MACE-MPA-0+D3(BJ) (machine-learned potential) predicts that CaSn3S4 in Pm-3m has a bulk modulus K of 62 GPa.
r2SCAN predicts that In2AlP3 (010) in Cc (film thickness 3.5 Å) has a computed Eg^dir of 2.556 eV.